{"formula": "adsorbate-free Rh(111)", "case": "surface Rh atom (bonded to 9 Rh, and to N of the adsorbate; 0.1 Å above the adsorbate-free surface's top heavy atom; one of 3 alike) beside reacted NF3 (split into N (on Rh) and 3 × F (on Rh)), at a coverage of 1.01/nm²", "xc": "r²SCAN on r²SCAN+rVV10 geometries", "remark": "other products may be lower", "Bader charge of Rh (ground state) [e]": 0.22, "Bader charge of Rh (with the core hole, counting its charge) [e]": 0.07, "range of the initial-state Rh 3d5/2 shifts over the like atoms (highest less lowest) [eV]": 0.10}